First-principles data

Within GGA-PBEsol, hexagonal ordered Ta0.5Nb0.5N in P-6m2 is found to have a heat of formation of -1.35 eV atom⁻¹. HgMg4Te5 in I-4 was studied in r²SCAN, where its heat of formation equals -0.88 eV atom⁻¹. Within LDA, hexagonal CdHfRb2Te4 in P-6m2 (remark: doubtful: it includes the strain energy of another functional's geometry) is found to have a heat of formation of -0.43 eV atom⁻¹. orthorhombic O6SnSr2Zr in Amm2 was studied in MACE-MPA-0 (machine-learned potential), where its heat of formation equals -2.85 eV atom⁻¹.